crystal, symmetry, method, remark, bulk over shear modulus, longitudinal sound speed [km/s], transverse sound speed [km/s], mean sound speed [km/s], Debye temperature [K], minimum lattice thermal conductivity [W/(m K)]
Y4BS3, Cmmm, r2SCAN meta-GGA, "metallic, and in good metals electrons carry most of the heat", 1.42, 6.19, 3.73, 4.12, 445, 1.0
CrXeF6, P21/c, r2SCAN+U+rVV10, -, 2.01, 2.77, 1.51, 1.69, 198, 0.50
Sc3ZnO, C2/m, r2SCAN meta-GGA, "metallic, and in good metals electrons carry most of the heat", 1.58, 6.15, 3.60, 3.99, 455, 1.1
CaRuRhSi2, I-4m2, r2SCAN meta-GGA, "metallic, and in good metals electrons carry most of the heat", 1.65, 6.25, 3.62, 4.02, 468, 1.1
Sr2V2O7 (strontium pyrovanadate), P-1, r2SCAN meta-GGA, -, 2.06, 5.53, 3.00, 3.35, 410, 1.1
CsSnF3 (cesium tin fluoride), Pnma, r2SCAN meta-GGA, -, 1.95, 2.51, 1.38, 1.54, 163, 0.37
La2FeRuAs2O2, P-4m2, r2SCAN meta-GGA, "metallic, and in good metals electrons carry most of the heat", 2.07, 4.70, 2.55, 2.84, 322, 0.79
GaVO4, C2/m, r2SCAN meta-GGA, -, 2.49, 7.38, 3.78, 4.23, 561, 1.6